Calculated properties

Q: What does PBEsol give for Ag4SiGeSe6 in Cm?
A: The isotropic shear modulus μ (Hill approximation) is 13.63 GPa, the aggregate Young's modulus Y (VRH) is 37.83 GPa, the Poisson's ratio (Voigt–Reuss–Hill average) is 0.388, the polycrystalline longitudinal elastic wave velocity v_l is 3.619 km/s, the transverse wave speed c_T in a polycrystalline solid is 1.550 km/s and the θ_D^el is 179.5 K.

Q: What does PET-OMat-S (machine-learned potential) give for Lu4P3Sb in Cmmm?
A: The isotropic shear modulus μ (Hill approximation) is 52.07 GPa, the aggregate Young's modulus Y (VRH) is 128.5 GPa, the Poisson's ratio (Voigt–Reuss–Hill average) is 0.234, the polycrystalline longitudinal elastic wave velocity v_l is 4.258 km/s, the transverse wave speed c_T in a polycrystalline solid is 2.509 km/s and the θ_D^el is 291.3 K.